DFT results

compound, space group, system, functional, result
Fe2CoNi, P4/mmm, on the lattice of Fe2NiPt, SevenNet-0 (machine-learned potential), arithmetic mean of the Voigt and Reuss shear moduli 20.49 GPa; VRH Young's modulus 57.76 GPa; stiffness matrix element C11 109.9 GPa; stiffness matrix element C12 107.2 GPa; stiffness matrix element C13 92.90 GPa; stiffness matrix element C33 155.4 GPa
Ti5MoCo4, P4/mmm, +1.5% biaxial strain in the (001) plane, SevenNet-0 (machine-learned potential), strain energy Es 2.399 meV/atom; mean in-plane stress (negative in compression) 1.877 GPa